We ran the study of a defect in HSE06 (with r2SCAN's lattice and size correction) on substitutional Sr on the Cs site (SrCs) in CsF4IO (space group Pnma) and found that its donor ionisation energy E_C − E_D calculated with HSE06 is 2.61 eV, its E_A − E_VBM of the defect (HSE06) is 4.16 eV and its HSE06 trap depth of the deepest defect level, relative to the nearest band edge is 2.61 eV.
When Y2Zn7Al (space group P4mm) is calculated with r²SCAN, the volume per atom is 18 Å³/atom.
When AlCu4Y (space group Cmmm) is calculated with r²SCAN, the ρ_calc is 6.80 g/cm^3, the ΔE vs. competing phases is -9 meV per atom, the cohesion energy is 4.21 eV/atom and the DOS at E_F is 0.46 per eV per atom.
We ran DD-r2SCANH with spin-orbit coupling on Cl4Hg3O (space group P213) and found that its DD-r2SCANH minimum direct gap minus fundamental gap is 0.20 eV.
When Al2GeS (space group I-42d) is calculated with r²SCAN, the ΔE_f is -0.5 eV/atom.
We ran DD-RSH-CAM with spin-orbit coupling on antiperovskite trisodium oxybromide and found that its computed E_g^dir − E_g (DD-RSH-CAM) is 0.00 eV.
When La2MgNiO6 (space group R-3) is calculated with r²SCAN, the computed E_gap is 1.7 eV.
When a (010)-oriented surface of VW (space group Cmmm) is calculated with r²SCAN, the surface energy per unit area is 3.1 J/m^2.